Computed values

Experimentally, TlSmTe2 (R-3m) has a = 4.52, c = 24.24 Å (α-NaFeO2 type) and a density of 7.08 g/cm³ (α-NaFeO2 type, X-ray density).
Task: estimate the GGA-PBEsol result for TlSmTe2 (space group No. 166).
Answer: lattice constant a 4.483 Å, lattice constant c 23.47 Å, density 7.438 g/cm³, mean distance to the nearest neighbour 3.189 Å and shortest distance between two atoms 3.129 Å

Task: estimate the r²SCAN result for the (11-20) surface of Co2Cu5 (space group R-3m) (6.2 Å film).
Answer: density of states within about 0.2 eV of the Fermi level 0.472 states/eV per atom, spin polarisation near the Fermi level -35.87 % and largest spin moment on one atom 2.113 μB